DFT results

| formula | case | method | remark | segregation energy from the film's middle (negative if favorable) [eV per Hf] |
|---|---|---|---|---|
| freestanding (001)-oriented monoclinic ZrO2 (P21/c) thin film with a thickness of 6 cation layers | p(2×1), clean surfaces, 1 Hf on Zr sites per 54 Å², dopants in the top cation layer | one-shot HSE06 on r2SCAN+rVV10 orbitals and geometries | the same calculation in r2SCAN+rVV10 missed its lab check | 0.043 |